DFT results

* anatase (titanium dioxide), Sn atom occupying a Ti lattice site, energetically preferred configuration in each charge state: HSE06 hybrid DFT (remark: not checked against measurements) P_min (q = 0), lowest principal value of the elastic dipole tensor P_ij (P > 0 for expansion) 9.2 eV, median of the three elastic dipole tensor eigenvalues for the defect with charge 0 (positive when the crystal tends to expand) 9.3 eV, highest principal component of the elastic dipole tensor, P_max (charge state 0, positive for expansion of the host) 9.3 eV
* amorphous InGaZnO4 (cooled at 3 K/ps), O atom (bonded to 2 In and 1 Ga; 3.82 Å from the defect) at an O vacancy (charge +2; the missing O was bonded to 1 Ga and 2 Zn; nearest metals Ga at 2.0 Å, Zn at 2.1 Å, Zn at 2.7 Å, Ga at 3.1 Å and Ga at 3.1 Å): r2SCAN meta-GGA (remark: such values missed their lab check; a learned potential made the glass; the structure isn't a minimum in HSE06; includes a lasting rearrangement of the glass) ¹⁷O C_Q 4.77 MHz, EFG asymmetry parameter η 0.12
* fcc Rh(111)/CsCl-type RhAl(110) interface, ordered bottom → top, 10:5 lateral supercell, strained ≤2.4%, close-packed directions in parallel: r2SCAN meta-GGA (remark: this method missed its lab check; an idealized interface; it has moments that may be an artifact) work of adhesion between lower rhodium and upper RhAl 3.86 J m⁻²
* In2O3 in the amorphous phase, O atom (bonded to 4 In; 3.57 Å from the defect) at an O vacancy holding two H (charge +2; as one H on metal and a hydroxyl; the missing O was bonded to 4 In; nearest metals In at 2.0 Å, In at 2.3 Å, In at 2.4 Å, In at 3.0 Å and In at 3.7 Å): r2SCAN meta-GGA (remark: such values missed their lab check; a learned potential made the glass) ¹⁷O C_Q 2.62 MHz, EFG asymmetry parameter η 0.80
* Si(100)-(2×1) surface with every surface dimer terminated by one Cl per atom, etch step (*Si)2(*SiCl)GeCl + HCl(g) → (*Si)(*SiCl)GeCl2 + *SiH (HCl breaking the Ge-Si back bond; Ge in place of the reacting Si atom), 1.18 nm² slab cell: ωB97M-V//r2SCAN+rVV10 (remark: not checked against measurements) initial-state adsorption energy E_ads (negative values indicate binding) -0.17 eV, reaction energy from the separated reactants to the product 0.37 eV
* Ag_Co defect 2.1 Å beneath the Al/Co-terminated (110) surface of CoAl: rev-vdW-DF2 (remark: run without spin, though it may be magnetic) height of the silver atom over the uppermost atoms of the pristine surface -2.03 Å, Ag displacement from the ideal lattice site 0.11 Å, Ag–Al nearest-neighbour distance 2.55 Å, Ag–Co nearest-neighbour distance 2.74 Å, Bader effective charge of Ag -1.28 e, maximum atomic displacement d_max in the host 0.27 Å
* pristine monoclinic HfO2(-111), C atom (bonded to H and 2 C; one of 5 alike) of intact adsorbed aniline, 0.76 nm⁻² coverage: r2SCAN on r2SCAN+rVV10 geometries C Bader charge (ground state) -0.03 e, Bader charge on core-ionised C, counting the hole's positive charge -1.27 e, core-hole-induced increase in the adsorbate's Bader electron count (overestimates CT) 0.14, full span of initial-state C 1s XPS shifts within the set of like atoms (highest − lowest) 0.13 eV
* hydrolytic Si–O bond scission by H3O⁺ in aqueous acid for silicon oxynitride modeled as the Si(NHSiH3)2(OH)-OSiH3 cluster, associative alternative to the lowest reaction path identified, at 1 M etchant with 3 more explicit waters: PBE0-D3(BJ)/SMD//B3LYP-D4 (remark: this method missed its lab check) free energy of activation ΔG_act (25 °C, max. rise from reactants or any prior minimum) 76.4 kJ/mol
* CaRu2As2 (I4/mmm), relaxed using the r2SCAN functional: r2SCAN + Boltzmann transport with a constant relaxation time (remark: this method missed its lab check on Hall coefficients for a constant mean free path) ordinary Hall coefficient R_0 at 295 K in a weak field parallel to a (negative for electron-like carriers) 3.96 ×10⁻¹⁰ m³/C, ordinary weak-field Hall coefficient at 295 K with the field along the c axis (negative for electron-like carriers) -1.93 ×10⁻¹⁰ m³/C, directionally averaged low-field Hall coefficient R_0 at T = 295 K 2.00 ×10⁻¹⁰ m³/C
* gas-phase ion-pair formation e⁻ + TeCl(OMe) → TeCl⁻ + OCH3⁺ (rearranged) + e⁻: CCSD(T)//ωB97X-D3(BJ) (remark: not checked against measurements) thermochemical onset at 0 K 7.12 eV
* NH2/NH-terminated β-Si3N4(0001) with 6.0 NH2 nm⁻² and 6.0 NH nm⁻², C atom (in C5H7O2, which has no bond to the surface; bonded to H and 2 C) of reacted acetylacetone (enol) (split into C5H7O2 (with no bond to the surface) and H (on N)), 0.67 nm⁻² coverage: HSE06 ΔSCF on r2SCAN+rVV10 geometries (remark: not checked against measurements; other products may be lower) ΔBE(C 1s) vs. C bonded to H and 2 C in Hacac(g) -2.54 eV
* neutral B atom interacting with a neutral Co atom in vacuum, state: lowest found, energy reference: free atoms: scalar-relativistic MP2 (remark: not checked against measurements; far from CCSD(T), as second order isn't enough) interatomic potential at 0.9 Å 22.54 eV, interatomic potential at 1 Å 10.40 eV, interatomic potential at 1.1 Å 3.192 eV, interatomic potential at 1.2 Å -1.305 eV, interatomic potential at 1.3 Å -4.186 eV, interatomic potential at 1.4 Å -5.997 eV
* the reactant complex of the gas-phase oxidative addition MoCp(CO)(NO) + Si2H6 → Mo(SiH3)2Cp(CO)(NO), singlet: ωB97M-V//ωB97X-D3(BJ) (ωB97X-V for some structures) (remark: not checked against measurements) H_rel (298 K, separated reactants as zero) -156.9 kJ/mol
* a-SiO2 slab with 4.1 surface OH per nm², reaction O-H* + HfCl4 → O-HfCl3* + HCl at a full inhibitor layer of methanesulfonic acid (bound by MeSO3H + OH* → CH3SO3* + H2O; 3.4 per nm²), less one molecule per cell,, in-plane cell area 1.45 nm², pressure of the gas 10 Pa: transition-state theory on optB88-vdW//r2SCAN+rVV10 (remark: not checked against measurements; one patch of a glass that a learned potential made; the slab has a lower form; with estimated vibrations) log10 of the net rate per site in s⁻¹ at 150 °C, ignoring competing reactions 3.7, log10 of the net rate per site in s⁻¹ at 250 °C, ignoring competing reactions 3.2, log10 of the net rate per site in s⁻¹ at 350 °C, ignoring competing reactions 2.6
* (Sc, V) co-doped TiO2 in the α-PbO2 structure (1 Sc and 1 V on Ti sites per 8 f.u.), most stable of the configurations tested, unstressed: HSE06 on r2SCAN+rVV10 geometries (remark: the same calculation in r2SCAN+rVV10 missed its lab check; these methods wrongly put other TiO2 phases below rutile; the α-PbO2-type cell's phonons weren't tested) ΔE vs. rutile -16.7 meV per formula unit
* Ni3Sn (Pmmn), averaged over orientations, single crystal with fully diffuse surfaces, with the a axis shorter than b: r2SCAN + a Boltzmann size-effect model (remark: not checked against measurements; its bulk resistivity comes from a calculation that missed its lab check) resistivity of a 5 nm wide square wire at 295 K 28.6 micro-ohm cm, resistivity of a 10 nm wide square wire at 295 K 18.1 micro-ohm cm, resistivity of a 20 nm wide square wire at 295 K 12.9 micro-ohm cm, resistivity of a 50 nm wide square wire at 295 K 9.75 micro-ohm cm
* rhodium aluminide (Pm-3m), unsupported (111) film with a thickness of 3.01 nm, made, 35-atomic-layer slab with two Al-terminated surfaces: RPBE on rescaled r2SCAN geometries (remark: this method missed its lab check on elements' work functions) work function 4.49 eV
* low-k organosilicate glass (SiCOH) with a 2:3 CH3:Si ratio (Si27C18O45H54 supercell), one CO molecule, at one supercell's bottleneck, with a closest O–H contact of 2.24 Å and its centre 1.86 Å from the nearest atom of the empty host: r2SCAN+rVV10 (remark: not checked against measurements; the glass is a bond-switching model) gas permeation barrier, taken as the maximum insertion energy along the easiest path through the glass with respect to the free gas 0.48 eV, diffusion activation energy E_D (maximum along the most favourable pathway through the glass, measured from the most stable site) 0.68 eV, change in the permeation barrier due to zero-point motion 0.04 eV
* antipolar orthorhombic (Pbca) Hf0.5Zr0.5O2 with Sn on 37.5% of the cation sites, stress-free, one quasi-random Sn12Hf10Zr10O64 cell: DFT (PBEsol) (remark: not checked against measurements) min(a_pc, b_pc, c_pc) 5.011 Å, intermediate pseudocubic lattice parameter 5.067 Å, longest cell edge in the pseudocubic setting 5.221 Å
* neutral Na atom interacting with a neutral Y atom in vacuum, lowest electronic state found, unrestricted calculation: scalar-relativistic CCSD(T) (remark: unlike r2SCAN's) N_α − N_β at R = 1 Å 2, N_α − N_β at R = 1.1 Å 2, N_α − N_β at R = 1.2 Å 2, N_α − N_β at R = 1.3 Å 2, N_α − N_β at R = 3 Å 2
* unsupported 6-cation-layer slab model of the rutile (P42/mnm) SnO2 (100) surface, double-sided adsorption, 2 NH3 per side per (2×1) cell of 30 Å²: r2SCAN+rVV10 (remark: not checked against measurements) surface energy σ (mean of both faces, relative to the crystal and free NH3 at 0 K) 0.07 J m⁻², E_rel (refs. bulk P42/mnm rutile and free NH3, 0 K) 23.0 meV per cation, energy of adsorption on the initially bare film, per NH3 (negative when energetically favoured) -1.526 eV
* gaseous Mo(vinyl)F5: PBE0-D3(BJ) Mo-C bond distance, center to ligand 2.103 Å, Mo-F bond distance, center to ligand 1.839 Å, IAO partial charge of the central Mo atom 2.17 e, q(Mo) of the central atom from Bader analysis 2.96 e
* reactant complex of the gas-phase ligand exchange Al(CH3CH(CH3)O)(CH3)2 + AlCl3 → Al(CH3)2Cl + Al(CH3CH(CH3)O)Cl2, 2S+1 = 1: r2SCAN-D4//ωB97X-D3(BJ) (remark: not checked against measurements) H_rel (298 K, separated reactants as zero) -121.4 kJ/mol
* Br in place of one Ti atom 4.7 Å below the Si-terminated C54-TiSi2(111) surface, axes a < b < c, Br relaxes off the site: RPBE on rescaled rev-vdW-DF2 geometries (remark: the same calculation in rev-vdW-DF2 missed its lab check on pure metals; the clean surface is partly reconstructed) ΔE for host + HBr(g) → host with Br replacing one Ti + ½ H2(g) + Ti(s) 6.47 eV